Calculated properties

* 3C-SiC (F-43m) with Ge on 3.7% of the C sites (1.8×10²¹ cm⁻³), periodic array of neutral dopants, at the undoped r2SCAN lattice, site symmetry -43m: r2SCAN (remark: not checked against measurements) mean nearest-neighbor distance of Ge 2.138 Å, displacement of Ge from the lattice site 0.00 Å, mean nearest-neighbor distance of the replaced atom in the undoped host 1.887 Å
* heavily Ge-doped 4H-SiC (P6_3mc) with 2.08% substitution on the C sublattice (1.0×10²¹ cm⁻³), periodic array of neutral dopants, site beside 4 Si (quasi-cubic), at the undoped r2SCAN lattice, site symmetry 3m: r2SCAN (remark: not checked against measurements; another form is close in energy, and other methods may prefer it) mean nearest-neighbor distance of Ge 2.163 Å, shortest nearest-neighbor distance of Ge 2.162 Å, longest nearest-neighbor distance of Ge 2.163 Å, displacement of Ge from the lattice site 0.02 Å, mean nearest-neighbor distance of the replaced atom in the undoped host 1.887 Å, mean linear lattice strain if the cell were freed 0.562 %